According to HSE06 + one-dimensional multiphonon theory, a S substitutional on Si in 4H-carborundum (Si k-site, spin moment 0 μB at q = 0, 1 μB at q = -1, not the ground-state structure at q = 0 but a metastable one) (remark: from an extrapolated curve; such values missed their lab check badly, and real capture can be far faster) has a direct multiphonon capture cross-section at 300 K (electron capture at charge 0) of 9.7e-15 cm², a direct multiphonon capture cross-section at 150 K (electron capture at charge 0) of 1.4e-14 cm², a direct multiphonon capture cross-section at 450 K (electron capture at charge 0) of 7.6e-15 cm², a direct multiphonon capture coefficient at 300 K (electron capture at charge 0) of 1.9e-07 cm³/s and an activation energy of the capture cross-section near 300 K (electron capture at charge 0) of -0.02 eV.